First-principles data

At the r2SCAN+rVV10 level, a shorted capacitor of wurtzite Al0.67Sc0.33N (0001) between Ru(0001) electrodes (8 cation planes thick, ordered alloy with zigzag chains of the rarer cation, hcp Ru strained to fit the film, abrupt single-domain model, with 1 N added for each outermost cation at its top interface, polarized toward the top interface, at the interface that the polarization points away from) (remark: not checked against measurements) shows a number of contacts per unit area between film N and electrode Ru atoms of 16.9 per nm², a length of the shortest contact between nitrogen in the film and ruthenium in the electrode of 2.06 Å, a mean contact distance between the film's nitrogen and the electrode's ruthenium atoms of 2.28 Å, a number of contacts per unit area between film Al and electrode Ru atoms of 13.3 per nm², a length of the shortest contact between aluminum in the film and ruthenium in the electrode of 2.68 Å and a mean contact distance between the film's aluminum and the electrode's ruthenium atoms of 2.91 Å.